* TiHf3C3N (space group R3m), -0.5% biaxial strain in the (0001) plane: GGA-PBEsol strain normal to the (0001) plane 0.266 %
* hexagonal MoSeTe (space group P-6m2), -2% (0001) biaxial strain: rev-vdW-DF2 strain normal to the (0001) plane 1.033 %
* trigonal GeBi2Sb2Te7 (space group P3m1), -1.6% (0001) biaxial strain: rev-vdW-DF2 strain normal to the (0001) plane 1.722 %
* hexagonal tungsten molybdenum selenide W3MoSe8 (space group P-6m2), -2% (0001) biaxial strain: PBE+D3(BJ) strain normal to the (0001) plane 0.810 %
* rhombohedral thallium indium sulfide TlInS3 (space group R3m), -1% (0001) biaxial strain: PBE+D3(BJ) strain normal to the (0001) plane 1.083 %
* SnPtSe4 (space group P-3m1), +0.75% biaxial strain in the (0001) plane: rVV10 strain normal to the (0001) plane -1.241 %
* rhombohedral manganese cobalt tin oxide MnCoSn2O6 (space group R3), +3% (0001) biaxial strain: GGA-PBE (remark: not the ground state) strain normal to the (0001) plane -2.894 %
* TaW2Mo3C6 (space group P3m1), +1.5% biaxial strain in the (0001) plane: r2SCAN meta-GGA strain normal to the (0001) plane -0.533 %
* rhombohedral Li4PCl (space group R-3m), -4.5% (0001) biaxial strain: GGA-PBEsol strain normal to the (0001) plane 1.770 %
* trigonal W3MoSe6Te2 (space group P3m1), -0.75% (0001) biaxial strain: PBE+D3(BJ) strain normal to the (0001) plane 0.307 %
* rhombohedral indium gallium antimonide In6GaSb7 (space group R3m), -0.8% (0001) biaxial strain: GGA-PBE strain normal to the (0001) plane 0.451 %
* Fe3In2 (space group R-3m), -0.5% biaxial strain in the (0001) plane: GGA-PBEsol strain normal to the (0001) plane 0.247 %
* SiC2 (space group P-3m1), -1% biaxial strain in the (0001) plane: GGA-PBEsol strain normal to the (0001) plane 0.261 %
* rhombohedral intermetallic Sc4IrPtGa2 (space group R-3m), -1.6% (0001) biaxial strain: GGA-PBEsol strain normal to the (0001) plane 1.383 %
* CaTiCo10 (space group P6/mmm), -4.5% biaxial strain in the (0001) plane: GGA-PBE (remark: doubtful) strain normal to the (0001) plane 3.009 %
* trigonal Pb2Si3C4Ge (space group P3m1), -0.75% (0001) biaxial strain: rev-vdW-DF2 strain normal to the (0001) plane 0.031 %
* rhombohedral BiAlO3 (space group R3c), -1.5% (0001) biaxial strain: r2SCAN meta-GGA strain normal to the (0001) plane 0.562 %
* SiC (space group P63mc), +0.8% biaxial strain in the (0001) plane: GGA-PBE strain normal to the (0001) plane -0.149 %
* trigonal In6N5P (space group P3m1), -1.6% (0001) biaxial strain: r2SCAN meta-GGA strain normal to the (0001) plane 1.181 %
* trigonal PbSbAsO6 (space group P312), -1.2% (0001) biaxial strain: GGA-PBEsol strain normal to the (0001) plane 1.263 %
* rhombohedral gallium aluminum antimonide GaAl4Sb5 (space group R3m), +0.75% (0001) biaxial strain: GGA-PBE strain normal to the (0001) plane -0.369 %
* hexagonal vanadium molybdenum nitride VMoN2 (space group P-6m2), -1% (0001) biaxial strain: GGA-PBEsol strain normal to the (0001) plane 0.540 %
* Sc3Al2N5 (space group R-3m), -3% biaxial strain in the (0001) plane: GGA-PBEsol strain normal to the (0001) plane 1.185 %
* Fe4Ta2O9 (space group P-3c1), +0.75% biaxial strain in the (0001) plane: GGA-PBE strain normal to the (0001) plane -0.768 %